Q: What does GGA-PBEsol give for trigonal Ta4NbMoC3 (P3m1, trigonal)?
A: The E_form is -0.57 eV per atom.

Q: What does HSE give for orthorhombic In3GaAl2P6 (Pmm2, orthorhombic)?
A: The calculated electronic band gap is 2.26 eV.